Computed values

## MoVHfC2 (R3m, no. 160)
DFT (PBE) results
polarization-averaged intraband plasma energy: 3.728 eV
ω_p (basal plane): 3.801 eV
intraband plasma energy for polarisation parallel to the c axis: 3.576 eV
product of resistivity and electron mean free path, averaged over directions: 17.37 10⁻¹⁶ Ω m²
(ρλ)_ab: 16.77 10⁻¹⁶ Ω m²
c-axis resistivity–mean free path product: 18.73 10⁻¹⁶ Ω m²